Computed values

We ran PBE+D3(BJ) on a nanosheet of InGaS2 (two monolayers stacked with a 180° twist, sulfur above gallium) (remark: doubtful) and found that its E_vac − E_VBM is 5.79 eV.
When a nanosheet of PtO2 is calculated with PBE+D3(BJ), the E_vac − E_VBM is 7.00 eV.
We ran DFT (LDA) on a nanosheet of MoSeTe (bilayer, parallel stacking, Te above a hollow site) (remark: doubtful) and found that its E_vac − E_VBM is 5.46 eV.
We ran DFT-HSE06 on a sheet of GeSb2S4 (remark: doubtful) and found that its E_vac − E_VBM is 6.33 eV.
We ran optB88-vdW on a nanosheet of WS2 (bilayer, parallel stacking, S over S) and found that its E_vac − E_VBM is 5.77 eV.
We ran DFT-PBE on a nanosheet of PtS2 (bilayer, parallel stacking, S above subsurface S) and found that its E_vac − E_VBM is 5.52 eV.
When a nanosheet of BiSbSeTe2 (two monolayers stacked with a 180° twist, tellurium above selenium) is calculated with DFT (LDA) (remark: doubtful), the E_vac − E_VBM is 5.65 eV.
When a nanosheet of MoS2 (two monolayers stacked with a 180° twist, sulfur above molybdenum) is calculated with DFT-r2SCAN, the E_vac − E_VBM is 5.60 eV.
When a nanosheet of GaSe (2L, parallel, top-layer Se over bottom-layer Ga) is calculated with PBE+D3(BJ), the E_vac − E_VBM is 5.49 eV.
When a nanosheet of WSSe (2L, parallel, top-layer S over bottom-layer W) is calculated with PBE+D3(BJ) (remark: doubtful), the E_vac − E_VBM is 4.33 eV.
We ran PBE+D3(BJ) on a nanosheet of InS (2L, parallel, top-layer S over bottom-layer In) and found that its E_vac − E_VBM is 6.09 eV.
We ran PBE+D3(BJ) on a nanosheet of ZrSSe (two monolayers stacked with a 180° twist, selenium above sulfur) (remark: doubtful) and found that its E_vac − E_VBM is 5.67 eV.
We ran HSE06@PBE on a sheet of BiSbSTe2 (two layers, parallel, Te over Sb) (remark: doubtful) and found that its E_vac − E_VBM is 5.01 eV.
We ran DFT-HSE06 on a nanosheet of InSe (bilayer, parallel stacking, Se above a hollow site) and found that its E_vac − E_VBM is 6.05 eV.
When a sheet of SnBiSbS4 (two layers, parallel, S over S) is calculated with PBE0@PBE (remark: doubtful), the E_vac − E_VBM is 6.23 eV.
We ran PBE+D3 on a nanosheet of InTe and found that its E_vac − E_VBM is 5.47 eV.
We ran DFT (LDA) on a nanosheet of Bi2Te3 (2L, parallel, top-layer Te over bottom-layer Bi) and found that its E_vac − E_VBM is 5.23 eV.
When a nanosheet of SnSb2Te4 (2L, parallel, top-layer Te over bottom-layer Sb) is calculated with DFT-r2SCAN, the E_vac − E_VBM is 4.73 eV.
We ran DFT (LDA) on a nanosheet of PtSSe (2L, parallel, top-layer Se over bottom-layer Pt) (remark: doubtful) and found that its E_vac − E_VBM is 6.02 eV.
We ran r2SCAN+rVV10 on a nanosheet of ScSbTe3 (two monolayers stacked with a 180° twist, tellurium above antimony) (remark: doubtful) and found that its E_vac − E_VBM is 3.53 eV.
We ran r2SCAN+rVV10 on a nanosheet of PtSe2 (2L, parallel, top-layer Se over bottom-layer Pt) and found that its E_vac − E_VBM is 5.44 eV.
We ran HSE03 on a sheet of SbNbC2 (two layers, turned 180°, Sb over Sb) (remark: doubtful) and found that its E_vac − E_VBM is 5.95 eV.
When a nanosheet of MgCl2 (bilayer, one layer rotated by 180°, Cl directly above Cl) is calculated with r2SCAN+D4, the E_vac − E_VBM is 8.63 eV.
When a sheet of GeC (two layers, parallel, C over Ge) is calculated with DFT-PBEsol (remark: doubtful), the E_vac − E_VBM is 4.12 eV.